First-principles data

We ran DFT-PBEsol on ordered Mg₀.₃₇₅Zn₀.₆₂₅O in No. 6 (remark: doubtful: it includes the strain energy of another functional's geometry) and found that its E_form is -1.95 eV/atom.

We ran DFT (LDA) on Mn₂FeNi₃ in No. 65 and found that its E_form is 0.03 eV/atom.

When WTaSe₂Te₂ in No. 187 is calculated with rev-vdW-DF2, the E_form is -0.43 eV/atom.

We ran revPBE+D3(BJ) on In₃NPSb in No. 156 and found that its E_form is 0.18 eV/atom.

When zinc tin nitride in No. 187 is calculated with DFT-r2SCAN (remark: doubtful: it includes the strain energy of another functional's geometry), the E_form is 0.63 eV/atom.

When MnFeCoGa in No. 216 is calculated with PET-OMat-S (machine-learned potential), the E_form is -0.14 eV/atom.

When InGaSeTe in Fmmm is calculated with MACE-MPA-0 (machine-learned potential), the E_form is -0.41 eV/atom.

We ran rVV10 on RuIrSe₄ in No. 10 and found that its E_form is -0.17 eV/atom.

When SiNiGe in No. 194 is calculated with DFT-PBEsol, the E_form is 0.28 eV/atom.

We ran MACE-MPA-0 (machine-learned potential) on LaPdGa₂ in No. 65 and found that its E_form is -0.77 eV/atom.

We ran PET-OMat-S (machine-learned potential) on Ti₄GaC₂Bi in No. 187 and found that its E_form is -0.64 eV/atom.

We ran DFT (LDA) on Sr₂HfPbO₆ in No. 123 (remark: doubtful: it includes the strain energy of another functional's geometry) and found that its E_form is -2.87 eV/atom.